Calculated properties

[PET-OMat-S (machine-learned potential)] La6CuAuAl6Si4 (space group P-62m): elastic Debye temperature = 301.8 K
[PBEsol] monoclinic Bi1 Sc2 Te1 (space group C2/m): elastic Debye temperature = 251.6 K
[EAM (force field)] TiNiCo2Al10 (space group I4/mmm) (remark: doubtful: it relaxed to a cell whose proportions differ from the given one's by over 8%): elastic Debye temperature = 338.9 K
[HSE06] monoclinic ordered LaTe₀.₅Se₀.₂₅S₀.₂₅ (space group P2/m): elastic Debye temperature = 243.8 K
[r²SCAN] tetragonal Bi2 O8 Sb1 V1 (space group I4̄): elastic Debye temperature = 300.1 K
[PBEsol] orthorhombic Al5 Cu1 Pt1 Sr1 (space group Imm2): elastic Debye temperature = 397.2 K
[PBEsol] NbMo3 (space group Immm): elastic Debye temperature = 443.5 K
[r²SCAN] Ni2Al (space group Pnma): elastic Debye temperature = 481.9 K
[PBEsol] orthorhombic Al1 Ir1 Rh1 Ti1 (space group Imm2): elastic Debye temperature = 446.4 K
[PBEsol] rhombohedral Mg1 Mn1 O6 Sc2 (space group R3̄): elastic Debye temperature = 676.1 K
[PBEsol] Cd2Ge2PSb3 (space group C2): elastic Debye temperature = 222.7 K
[r²SCAN] orthorhombic Co1 Ni1 Sb1 Sn1 (space group Pmma): elastic Debye temperature = 357.4 K
[PBEsol] rhombohedral Ba1 Ni1 Sn2 (space group R3̄m): elastic Debye temperature = 237.6 K
[PBEsol] tetragonal Ag1 B1 Ga1 Na1 O4 (space group I4̄): elastic Debye temperature = 451.3 K
[PBEsol] orthorhombic N1 Sc2 Zn1 (space group Cmcm): elastic Debye temperature = 504.1 K
[PBEsol] monoclinic Cu1 Pt1 Zn3 (space group C2/c): elastic Debye temperature = 281.9 K